Computed values

With DFT-r2SCAN, we obtain for NbCr2P2 (space group P-3) an incompressibility of 58 GPa.
With r2SCAN+rVV10, we obtain for MgMo3Co4Ge4 (space group I-42m) an incompressibility of 190 GPa.
Calculations on Cs7(CN)Cl6 (space group P1) with DFT-r2SCAN yield an incompressibility of 18 GPa.
Calculations on Ge2ON2 (space group P-1) with DFT-r2SCAN yield an incompressibility of 196 GPa.
Calculations on CuFe2GeC2O4F12 (space group C2/c) with r2SCAN+rVV10 yield an incompressibility of 58 GPa.
With DFT-r2SCAN, we obtain for SrC2-II (space group C2/c) an incompressibility of 48 GPa.
Calculations on Co7Zn (space group Fm-3m) with DFT-r2SCAN yield an incompressibility of 193 GPa.
Calculations on NaV2O4 (space group Cmcm) with DFT-r2SCAN yield an incompressibility of 164 GPa.